Formula, Theory, Remark, 0 K thermochemical limit for the reaction [eV]
dissociative electron attachment to gas-phase CCl₂BrI yielding Br⁻ and CCl₂I, ωB97M-V//ωB97X-D3(BJ), not checked against measurements, -1.06
IrFCl⁻ + Cl dissociation channel of electron attachment to an isolated IrFCl₂ molecule, CCSD(T)//ωB97X-D3(BJ), not checked against measurements, -0.43
Cl⁺ fragment ion production via e⁻ + IrCl₃ → IrCl₂ + Cl⁺ + 2e⁻ in the gas phase, CCSD(T)//ωB97X-D3(BJ), not checked against measurements, 15.29
the gas-phase dissociative electron attachment e⁻ + WO2Me2 → WO2Me + CH3⁻, B2GP-PLYP-D3(BJ)//ωB97X-D3(BJ), not checked against measurements, 3.61